DFT results

[r²SCAN with HSE06 band edges] Al5C3N (space group P63/mmc), C on N's site, in the growth that favours it most (remark: further charges may be stable): formation energy with Fermi level in mid gap = 0.69 eV
[r²SCAN+rVV10] BaAuSb (space group P-6m2): field gradient Vzz (Au) = 44.6 ×10²¹ V/m², field gradient's asymmetry (Au) = 0.00
[r2SCAN] Sr2Ag3Au (space group Cm): field gradient Vzz (Au) = 16.2 ×10²¹ V/m², field gradient's asymmetry (Au) = 0.28, quadrupole coupling size (Au) = 214 MHz, highest NQR line (Au) = 109 MHz
[r2SCAN] Ca2Ir2Sn2B (space group C2/m), iridium-193 Mössbauer spectra: quadrupole splitting (Ir) = 0.89 mm/s, field gradient Vzz (Ir) = 5.74 ×10²¹ V/m², field gradient's asymmetry (Ir) = 0.22